First-principles data

* In4GaSb5 in Imm2, (100) surface, 9.1 Å film: MACE-MPA-0 (machine-learned potential) specific surface energy 0.39 J m⁻²
* In2AlGa3Sb2As4 in C2: DFT (r2SCAN) orientationally averaged effective hole mass (harmonic average) 0.068 mₑ, mixing enthalpy with respect to Imm2 InAl2SbAs2 and Imm2 InGa2SbAs2 7.972 meV/atom